{"formula": "GaS/α-In₂Se₃ heterostructure (monolayer on polar monolayer)", "case": "2×2 on √3×√3 cells, rotated by 30°, the polar layer strained to fit, as the polar layer's dipole switches from away from GaS to toward it", "xc": "HSE06-D3(BJ) on r2SCAN+rVV10 geometries", "remark": "not checked against measurements", "change in areal energy density [meV Å⁻²]": 0.63, "variation of the out-of-plane electrostatic potential step Δφ (upper vacuum minus lower vacuum) [V]": 2.635}
{"formula": "polar α-In₂Se₃-type monolayer Ga₂Se₃ covered with a monolayer of ZrSe₂", "case": "1x1 on 1x1, misfit strain in the polar layer, difference between its polarization states, P toward ZrSe₂ minus P away", "xc": "rev-vdW-DF2", "remark": "not checked against measurements; rough, as the gap is nearly or fully closed", "change in areal energy density [meV Å⁻²]": 0.66, "change in the ZrSe₂ valence band edge measured from the polar layer's valence band edge [eV]": -0.731, "change in the interlayer electrostatic potential offset (mean over ZrSe₂ atoms minus mean over polar-layer atoms) [V]": 0.737}
{"formula": "WS₂ monolayer on a polar single-layer CuGaP₂Se₆ substrate", "case": "2x2 on 1x1, misfit strain in the polar layer, difference between its polarization states, P toward WS₂ minus P away", "xc": "optB86b-vdW", "remark": "not checked against measurements", "change in areal energy density [meV Å⁻²]": -1.61, "variation of the out-of-plane electrostatic potential step Δφ (upper vacuum minus lower vacuum) [V]": 0.584, "change in the WS₂ valence band edge measured from the polar layer's valence band edge [eV]": -0.230, "CBO change (WS₂ minus polar layer) [eV]": -0.296, "change in the interlayer electrostatic potential offset (mean over WS₂ atoms minus mean over polar-layer atoms) [V]": 0.253}
{"formula": "MoS₂ monolayer on a polar single-layer CuInP₂S₆ substrate", "case": "2x2 on 1x1, misfit strain in the polar layer, difference between its polarization states, P toward MoS₂ minus P away", "xc": "rev-vdW-DF2", "remark": "not checked against measurements", "change in areal energy density [meV Å⁻²]": -1.53, "variation of the out-of-plane electrostatic potential step Δφ (upper vacuum minus lower vacuum) [V]": 0.821, "change in the MoS₂ valence band edge measured from the polar layer's valence band edge [eV]": -0.369, "CBO change (MoS₂ minus polar layer) [eV]": -0.450, "change in the interlayer electrostatic potential offset (mean over MoS₂ atoms minus mean over polar-layer atoms) [V]": 0.395}
{"formula": "monolayer MoS2 on a polar monolayer of CuGaP2Se6", "case": "2×2 on 1×1 cells, the polar layer strained to fit, as the polar layer's dipole switches from away from MoS2 to toward it", "xc": "HSE06-D3(BJ) on r2SCAN+rVV10 geometries", "remark": "not checked against measurements; probably too large, from the D3 term", "change in areal energy density [meV Å⁻²]": -3.89}
{"formula": "MoS₂ monolayer on a polar single-layer CuInP₂Se₆ substrate", "case": "2x2 on 1x1, misfit strain in the polar layer, difference between its polarization states, P toward MoS₂ minus P away", "xc": "rev-vdW-DF2", "remark": "not checked against measurements", "change in areal energy density [meV Å⁻²]": -1.59, "variation of the out-of-plane electrostatic potential step Δφ (upper vacuum minus lower vacuum) [V]": 0.648, "CBO change (MoS₂ minus polar layer) [eV]": -0.327, "change in the interlayer electrostatic potential offset (mean over MoS₂ atoms minus mean over polar-layer atoms) [V]": 0.312}
{"formula": "Bi₂Se₃/α-In₂Se₃ heterostructure (monolayer on polar monolayer)", "case": "1x1 on 1x1, misfit strain in the polar layer, difference between its polarization states, P toward Bi₂Se₃ minus P away", "xc": "r2SCAN+rVV10", "remark": "not checked against measurements", "change in areal energy density [meV Å⁻²]": 1.01, "CBO change (Bi₂Se₃ minus polar layer) [eV]": -1.323, "change in the interlayer electrostatic potential offset (mean over Bi₂Se₃ atoms minus mean over polar-layer atoms) [V]": 1.208}
{"formula": "monolayer GaSe-type GaTe on a polar monolayer of α-In2Se3", "case": "1×1 on 1×1 cells, the polar layer strained to fit, as the polar layer's dipole switches from away from GaSe-type GaTe to toward it", "xc": "r2SCAN+rVV10", "remark": "not checked against measurements", "change in areal energy density [meV Å⁻²]": 1.42, "variation of the out-of-plane electrostatic potential step Δφ (upper vacuum minus lower vacuum) [V]": 2.429, "change in the conduction band offset (GaSe-type GaTe's edge minus the polar layer's) [eV]": -1.204, "change in the mean electrostatic potential at GaSe-type GaTe's atoms relative to the polar layer's [V]": 1.126}